Simulation summary

## monoclinic MnPt5 (C2/m, monoclinic)
DFT (r2SCAN) results
remark: not the ground state
formation enthalpy: -0.31 eV atom⁻¹

## tetragonal BaCu2Sb2 (P4/nmm, tetragonal)
DFT (PBEsol) results
formation enthalpy: -0.50 eV atom⁻¹

## TaWReS6 (Cm), sheet, 1 layer
r²SCAN+D3(BJ) results
formation enthalpy: -0.97 eV atom⁻¹

## triclinic Al5InGa6O18 (P1, triclinic)
DFT (r2SCAN) results
formation enthalpy: -2.48 eV atom⁻¹

## HfZr3Co4Zn2 (C2)
PET-OMat-S (machine-learned potential) results
formation enthalpy: -0.37 eV atom⁻¹

## monoclinic NbSn2S4Se2 (C2/m, monoclinic), sheet, 1 layer
rVV10 results
formation enthalpy: -0.48 eV atom⁻¹

## LiCdBO3 (P-1)
SevenNet-0 (machine-learned potential) results
formation enthalpy: -1.99 eV atom⁻¹

## B4AlP3As2 (Imm2)
PET-MAD-S 1.6 (machine-learned potential) results
formation enthalpy: -0.27 eV atom⁻¹

## monoclinic Cs2SnZn2Te4 (C2/m, monoclinic)
vdW-DF3-opt1 results
remark: doubtful: it includes the strain energy of another functional's geometry
formation enthalpy: -0.66 eV atom⁻¹

## ZnSnO3 (R3m), sheet, 1 layer
SevenNet-0+D3(BJ) (machine-learned potential) results
formation enthalpy: -1.44 eV atom⁻¹

## monoclinic BiSb2GaTe6 (Cm, monoclinic)
r²SCAN+D3(BJ)-ATM results
formation enthalpy: -0.18 eV atom⁻¹

## trigonal ZrNbCN (P3m1, trigonal)
DFT (LDA) results
remark: doubtful: it includes the strain energy of another functional's geometry
formation enthalpy: -1.13 eV atom⁻¹

## monoclinic Pd8AgGa2 (C2/m, monoclinic)
PET-OMAD-S (machine-learned potential) results
formation enthalpy: -0.36 eV atom⁻¹

## monoclinic H4MnSOCl2 (C2, monoclinic)
r²SCAN+D3(BJ) results
formation enthalpy: -0.96 eV atom⁻¹

## orthorhombic Au2ZnAl2 (Pmmn, orthorhombic)
PET-MAD-S 1.6 (machine-learned potential) results
formation enthalpy: -0.34 eV atom⁻¹

## monoclinic MoReS3Se (P2/m, monoclinic)
r²SCAN+D3(BJ) results
formation enthalpy: -0.69 eV atom⁻¹

## cubic Ti2Rh6B (Fm-3m, cubic)
hybrid DFT (HSE06) results
remark: doubtful: it includes the strain energy of another functional's geometry
formation enthalpy: -0.86 eV atom⁻¹

## tetragonal LaIr2GeSi (I4mm, tetragonal)
r²SCAN+SOC results
remark: doubtful: it includes the strain energy of another functional's geometry
formation enthalpy: -0.98 eV atom⁻¹

## tetragonal Ti2Si (I4/mcm, tetragonal)
DFT (r2SCAN) results
formation enthalpy: -0.72 eV atom⁻¹

## orthorhombic Nb2MoW5 (Immm, orthorhombic)
hybrid DFT (HSE06) results
formation enthalpy: -0.06 eV atom⁻¹

## monoclinic LiZnCl3 (C2/m, monoclinic)
r²SCAN+D3(BJ) results
formation enthalpy: -1.68 eV atom⁻¹

## tetragonal MgHgZn2Te4 (I-4, tetragonal)
DFT (PBEsol) results
formation enthalpy: -0.43 eV atom⁻¹

## Au4Ag4Sn (I4/mmm)
DFT (PBEsol) results
formation enthalpy: -0.07 eV atom⁻¹

## Au3Zn2Cu6 (C2/m)
PET-OMat-S (machine-learned potential) results
formation enthalpy: -0.10 eV atom⁻¹

## orthorhombic Fr2Pd3Te4 (Fmmm, orthorhombic)
hybrid DFT (HSE06) results
remark: doubtful: it includes the strain energy of another functional's geometry
formation enthalpy: -0.84 eV atom⁻¹

## GeSSe (P21/c)
rev-vdW-DF2 results
formation enthalpy: -0.31 eV atom⁻¹

## triclinic Rb2Pt4Se3S3 (P1, triclinic)
LAK results
remark: doubtful: it includes the strain energy of another functional's geometry
formation enthalpy: -0.84 eV atom⁻¹

## monoclinic Fe4Pt2Pd3 (C2/m, monoclinic)
DFT (r2SCAN) results
formation enthalpy: -0.22 eV atom⁻¹

## rhombohedral CaIr2RhAl4 (R-3m, rhombohedral)
DFT (r2SCAN) results
formation enthalpy: -0.88 eV atom⁻¹

## orthorhombic HfTaPt2Si2 (Pmn21, orthorhombic)
AM05 results
remark: doubtful: it includes the strain energy of another functional's geometry
formation enthalpy: -0.99 eV atom⁻¹

## trigonal CrV2MoN4 (P3m1, trigonal)
DFT (r2SCAN) results
formation enthalpy: -0.87 eV atom⁻¹

## monoclinic HfZr2S3Se3 (Cm, monoclinic)
BEEF-vdW results
formation enthalpy: -1.49 eV atom⁻¹